r2SCAN, with a whole hole gives Zr₅CN₄ in R3̄m, no. 166 (element: N, hole: whole) a first inflection of the N K edge with a whole hole of 397.4 eV, a first peak of the N K edge with a whole hole of 400.1 eV, a cross-section at the first peak of the N K edge with a whole hole of 1.536 Mb and a tallest peak of the N K edge with a whole hole of 400.1 eV. r2SCAN, with a whole hole predicts that Re₇CN₂ in P6̄m2, no. 187 (element: N, hole: whole) has a first inflection of the N K edge with a whole hole of 399.0 eV, a first peak of the N K edge with a whole hole of 401.0 eV, a cross-section at the first peak of the N K edge with a whole hole of 2.095 Mb and a tallest peak of the N K edge with a whole hole of 401.0 eV.